Simulation summary

Compound & Symmetry & System & Method & Remark & Result \\
\hline
B2 TiRu & Pm-3m & - & MACE-MPA-0 (machine-learned potential) & - & bulk modulus 232 GPa \\
tetragonal Re3Mn3In2C2 & P4mm & - & PBEsol & not the ground state & lattice constant a 4.036 Å; lattice constant c 7.994 Å; density 12.46 g/cm³; mean distance to the nearest neighbour 2.139 Å \\
Ca3FeO4F & I4/mcm & - & PBE+U & - & formation energy -2.97 eV per atom \\
Ba2RuTaO6 & P4/mmm & - & PET-OMat-S (machine-learned potential) & - & volume 13.8 Å³ per atom \\
orthorhombic Ba3LaAs2 & Immm & - & MACE-MPA-0 (machine-learned potential) & - & volume 35.9 Å³ per atom \\
orthorhombic ordered Ba0.5Sr0.5HfO3 & Pmm2 & - & PBE & - & longest distance from Ba to its first shell of neighbours 2.984 Å \\
monoclinic ZrTa5C6 & P2/m & (001)-plane biaxial strain: -2% & PBEsol & - & longest distance from Ta to its first shell of neighbours 2.228 Å; strain normal to the (001) plane 1.424 % \\
rhombohedral ordered Mg0.4Zn0.6O & R3m & ε_[0001] = -1%, uniaxial & rigid-ion Morse (force field) & - & volume 11.8 Å³ per atom \\
tetragonal ordered CuCoAs0.5Sb0.5 & P4mm & - & PBE & - & volume 14.6 Å³ per atom \\
monoclinic ordered Mg0.5Cd0.25Zn0.25O & Pm & (001)-plane biaxial strain: +1.6% & HSE06@PBE & - & calculated band gap 2.74 eV \\
trigonal ordered Cd0.625Hg0.125Zn0.25Se & P3m1 & - & SevenNet-l3i5+D3(BJ) (machine-learned potential) & - & shear modulus (Hill average) 12.69 GPa; Young's modulus (Hill average) 35.18 GPa; elastic constant C11 67.13 GPa; elastic constant C12 43.74 GPa; elastic constant C13 38.99 GPa; elastic constant C33 85.11 GPa \\
CdSnO2 & P4mm & - & LDA & - & volume 16.1 Å³ per atom \\
ZrHfGeN & R3m & +3% uniaxial strain along [0001] & PW91 & - & density of states within about 0.2 eV of the Fermi level 0.387 states/eV per atom; mean Fermi velocity 6.478 10⁵ m/s \\
HfMoS2Te2 & P3m1 & -0.8% biaxial strain in the (0001) plane & LDA & - & density of states within about 0.2 eV of the Fermi level 0.432 states/eV per atom \\
orthorhombic tridymite (SiO2) & C2221 & ε_[100] = +0.8%, uniaxial & PBE & - & lowest optical phonon at the zone centre (negative if imaginary) 33.07 cm⁻¹ \\
tetragonal Ta2CoCu & P4/mmm & - & WC & - & calculated band gap 0.00 eV \\
orthorhombic ordered Hf0.25Zr0.75N & Cmmm & (010)-plane biaxial strain: -1.6% & PBE & - & density of states within about 0.2 eV of the Fermi level 0.331 states/eV per atom; energy relative to the unstrained cell 12.76 meV/atom; mean in-plane stress, positive in tension -10.91 GPa \\
tetragonal LaFe2Ge2 & I4/mmm & - & LAK & doubtful: it includes the strain energy of another functional's geometry & formation energy -0.01 eV per atom \\
monoclinic ordered SnS0.5Se1.5 & P2/m & - & r2SCAN+rVV10 & - & hole mass (harmonic mean over directions) 0.657 m_e \\
hcp Ru & P63/mmc & at 2 GPa & WC & - & lowest optical phonon at the zone centre (negative if imaginary) 198.2 cm⁻¹ \\
Co2Ge & Pnma & - & r²SCAN & - & magnetic moment 0.54 μB per atom \\
tetragonal NiCu & I41/amd & - & r²SCAN & doubtful & density of states within about 0.2 eV of the Fermi level 1.101 states/eV per atom \\
CoNiGeSi & Pmm2 & - & LDA & doubtful: the average over energy may be far from the value at the Fermi level itself, and can even change the other way & density of states within about 0.2 eV of the Fermi level 0.511 states/eV per atom \\
YCl3 & - & sheet & HSE06 & - & calculated band gap 6.46 eV \\
Cd5Zn3S7Se & P3m1 & - & Stillinger-Weber (force field) & - & shear modulus (Hill average) 38.40 GPa; Young's modulus (Hill average) 97.90 GPa; elastic constant C11 128.2 GPa; elastic constant C12 46.81 GPa; elastic constant C13 42.77 GPa; elastic constant C33 130.8 GPa \\
rhombohedral ordered MnHf0.5Ti0.5O3 & R3 & (0001)-plane biaxial strain: -0.5% & LDA & - & volume 10.5 Å³ per atom \\
hexagonal CrMoN2 & P63/mmc & (0001)-plane biaxial strain: +3.6% & PBEsol & - & lattice constant a 2.838 Å; lattice constant c 10.66 Å; density 7.862 g/cm³; mean distance to the nearest neighbour 2.083 Å; shortest distance from N to its first shell of neighbours 2.052 Å; longest distance from N to its first shell of neighbours 2.174 Å \\
hexagonal TiSiC2 & P63mc & (11-20)-plane biaxial strain: -0.8% & PET-MAD-S 1.6+D3(BJ) (machine-learned potential) & - & energy relative to the unstrained cell 1.903 meV/atom; mean in-plane stress, positive in tension -3.285 GPa \\
orthorhombic HfNb3Si4 & Pmmm & - & PBEsol & - & longest distance from Si to its first shell of neighbours 3.020 Å \\
orthorhombic Mn5NiSnGe & Amm2 & ε_[001] = -1.5%, uniaxial & MACE-MPA-0 (machine-learned potential) & - & energy relative to the unstrained cell 1.299 meV/atom; uniaxial stress, positive in tension -2.047 GPa \\
GaAl2N3 & Cm & +3.6% biaxial strain in the (001) plane, other dimensions held & PBE & - & electron effective mass 0.23 electron masses \\
monoclinic ordered BiTa0.5Nb0.5O4 & Pm & ε_[100] = -1.5%, uniaxial & PBEsol & - & lattice constant a 4.492 Å; lattice constant b 3.213 Å; lattice constant c 11.44 Å; density 8.249 g/cm³; mean distance to the nearest neighbour 2.048 Å; shortest distance from Ta to its first shell of neighbours 1.901 Å \\